With r2SCAN, we obtain for ZrTi5 (P-62m) a formation energy of 0.04 eV per atom.

With r2SCAN, we obtain for Sr2NiGa7 (P-4m2) a formation energy of -0.44 eV per atom.

Calculations on TbH2 (Fm-3m) with r2SCAN yield a formation energy of -0.80 eV per atom. When TbH2 (Fm-3m) is measured, the formation enthalpy is -50.9 kcal/mol (from dissociation pressures).

With r2SCAN, we obtain for Rh6MgSb4 (P-6m2) a formation energy of -0.45 eV per atom.